{"formula": "O vacancy with 2 added F atoms near the amorphous Al₂O₃/bixbyite In₂O₃(001) interface", "case": "1.2 angstroms inside the Al₂O₃ (amorphous) from interface 1", "xc": "DFT (r2SCAN)", "remark": "one site in one model; a lower structure may be missing; not checked against measurements", "passivation reaction energy (negative if exothermic) exchanging atoms with F2 molecules (Fermi level at mid-gap of bixbyite In2O3) [eV]": -5.92, "passivation reaction energy (negative if exothermic) from 2 HF, releasing H2 (Fermi level at mid-gap of bixbyite In2O3) [eV]": -0.28}
{"formula": "Hf₀.₅Zr₀.₅O₂ (polar orthorhombic, No. 29) doped with Ta on 6.25% of cation sites and N on 3.12% of anion sites", "case": "zero pressure, single Hf₁₅Zr₁₅Ta₂O₆₂N₂ SQS realization, uniform (no nucleation or domain walls) switching through the tetragonal phase", "xc": "DFT-LDA", "remark": "not checked against measurements", "switching barrier [meV per formula unit]": 57.3, "energy of the reversed state relative to the start, with the dopants left in place [meV per formula unit]": -1.0, "spontaneous polarization (half the charge switched along c) [μC/cm²]": 56.6}
{"formula": "MgO (magnesium oxide)", "sg": "Fm-3m", "case": "O PKA, single 35.7 eV recoil along [0.59 -0.85 -1] in a 184-atom cell at 0 K, 6-fold Mg coordination, launched 46° from the vector to a bonded neighbour, initial line of flight passing 0.8 Å from the Mg atom 3.5 Å ahead", "xc": "RPBE on r2SCAN geometries", "remark": "not checked against measurements", "energy stored in the relaxed damage [eV]": 9.80}
{"formula": "bare Cu(111)", "case": "reaction [C2H5O]* + Hf(NMe2)4 → NMe2* + [C2H5O]Hf(NMe2)3 (Hf(NMe2)4 = tetrakis(dimethylamido)hafnium) at a full inhibitor layer of ethanol (bound by EtOH → C2H5O* + ½ H2; 4.7 per nm²), less one molecule per cell,, 1.48 nm² cell", "xc": "optB88-vdW//r2SCAN+rVV10", "remark": "not checked against measurements", "reaction energy (from the separated reactants to the separated products) [eV]": -0.29}
{"formula": "wurtzite aluminum nitride", "sg": "P6₃mc", "case": "C incorporated on the N sublattice (C_N), M_tot = 0 μ_B at q = +3, M_tot = 1 μ_B at q = +2", "xc": "hybrid DFT (HSE06)", "remark": "one charge is never the lowest (negative U); the spin is unsure; such values missed their lab check", "relaxation energy (charge +3, from the geometry of charge +2) [eV]": 1.27, "Huang Rhys factor (charge +3, from the geometry of charge +2)": 25, "effective phonon energy (charge +3, along the +3/+2 configuration coordinate) [meV]": 45, "relaxation energy (charge +2, from the geometry of charge +3) [eV]": 1.42, "Huang Rhys factor (charge +2, from the geometry of charge +3)": 28, "effective phonon energy (charge +2, along the +3/+2 configuration coordinate) [meV]": 47}
{"formula": "β-ZrF4(100)", "case": "reaction Zr(OCH3)* + 3 F* → Zr vacancy + ZrF3(OCH3)(g) at a top Zr atom (originally bonded to 6 F), 1.54 nm² cell", "xc": "ωB97M-V//r2SCAN+rVV10", "remark": "not checked against measurements", "desorption energy of the etch product [eV]": 3.90}
{"formula": "L21 ScCu₂In", "case": "r2SCAN-relaxed structure", "xc": "hybrid DFT (HSE06)", "product ρλ of resistivity and mean free path (constant mean free path) [×10⁻¹⁶ Ω m²]": 14.9}
{"formula": "elementary step CHCCHC* + O* → CCHCC* + OH* on Ir(211)", "xc": "rev-vdW-DF2", "remark": "not checked against measurements", "reaction energy (each species adsorbed separately) [eV]": 0.42}
{"formula": "the aqueous reaction H2O2 + V(O)(OH)2(OV(O)(OH)2) → V(O)(OH)3 + V(O)(OH)2(OOH)", "case": "undissociated molecules at 1 mol/L in pure water, no explicit solvent", "xc": "PBE0-D3(BJ)/SMD//B3LYP-D4", "remark": "checked against only a few measurements", "Gibbs energy of reaction at 25 °C [kJ/mol]": 9.0}
{"formula": "pseudomorphic Cu/Ag(110)", "case": "film thickness of 3 monolayers", "xc": "r2SCAN+rVV10", "remark": "two layers have merged into one denser, buckled layer", "work function [eV]": 4.67, "shortest distance from the first layer to substrate Ag [Å]": 2.58, "Bader charge per atom of the first layer [e]": 0.05, "magnitude of the top layer's Hirshfeld spin moment per atom [μB]": 0.00, "top layer's d-band centre relative to the Fermi level [eV]": -2.31}
{"formula": "Ti(CH3)Cp adsorbed on Si-terminated C49-TiSi2(021) (axes a < c < b)", "xc": "rev-vdW-DF2", "remark": "this method missed its lab check", "formation energy (against Ti(s), CH4(g) and H2(g)) [eV]": 3.85}
{"formula": "IrAl", "sg": "Pm-3m", "case": "Cu randomly substituted for Al, 11.8 defects per 100 lattice sites, i.e. 24% of the Al sublattice, static lattice, directionally averaged", "xc": "PBEsol + Kubo-Greenwood", "remark": "not checked against measurements; spin-orbit coupling, which is left out, would probably raise it", "residual resistivity [μΩ cm]": 47.2, "residual resistivity per defect concentration [μΩ cm per % of sites]": 4.0}
{"formula": "low-density a-InGaZnO₄ (ρ = 5.53 g/cm³)", "case": "O atom (neighbours Ga at 1.85 Å (which has 4 O), In at 2.08 Å (5 O), In at 2.19 Å (4 O); 3.0 Å from the defect) at an O vacancy holding one H (charge 0; as H on metal; the missing O was bonded to 2 In and 1 Ga; nearest metals In at 1.9 Å, Ga at 2.0 Å, In at 2.2 Å, Zn at 3.9 Å and Zn at 3.9 Å)", "xc": "LAK on r2SCAN geometries", "remark": "a learned potential made the glass; this form is never the stable one in HSE06", "net s spin on the atom (in its PAW sphere) [electrons]": 0.007, "net p spin on the atom (in its PAW sphere) [electrons]": 0.051}
{"formula": "reaction W((CH3)3CN)2* → W(CH3C(CH2)(CH3)N)((CH3)3CN)* + H* on W(110)", "xc": "RPBE//rev-vdW-DF2", "remark": "this method puts whole depositions too far uphill; a ligand is bound by another atom than usual", "reaction energy (each species adsorbed separately) [eV]": 0.06}
{"formula": "the gas-phase reaction [SrH2]2 → 2 SrH2", "xc": "a collision-limit estimate on PBE0-D3(BJ)", "remark": "not checked against measurements", "log10 of an upper bound on the high-pressure rate constant in s⁻¹ (200 °C)": -8.6, "log10 of an upper bound on the high-pressure rate constant in s⁻¹ (300 °C)": -4.1, "log10 of an upper bound on the high-pressure rate constant in s⁻¹ (400 °C)": -0.9}
{"formula": "fluorine substituting for oxygen in amorphous indium gallium zinc oxide (In:Ga:Zn = 3:1:1)", "case": "charge -1, as a fluoride ion, with two electrons trapped near it, with F bonded to In at 2.22 Å, In at 2.25 Å, In at 2.29 Å", "xc": "DFT (r2SCAN)", "remark": "a learned potential made the glass; the ion has left its site, so it's more like an interstitial near a neutral vacancy; in a larger cell the conduction band may take its electrons", "highest harmonic wavenumber of the defect's atoms, with the host held [cm-1]": 383, "Bader charge of that F [e]": -0.81}